{"compound": "ZnO (P63mc) with Sb on 2.78% of the Zn sites (1.2×10²¹ cm⁻³)", "system": "periodic array of neutral dopants, at the undoped r2SCAN lattice, site symmetry 3m, no spin-orbit coupling", "method": "r2SCAN meta-GGA", "remark": "the same calculation in HSE06 missed its lab check; another form is close in energy, and other methods may prefer it", "rise of the absorption edge (undoped host with as many electrons in rigid bands) [eV]": 1.353, "optical effective mass (undoped host with as many electrons in rigid bands) [m_e]": 0.470, "unscreened plasma energy (undoped host with as many electrons in rigid bands) [eV]": 1.86}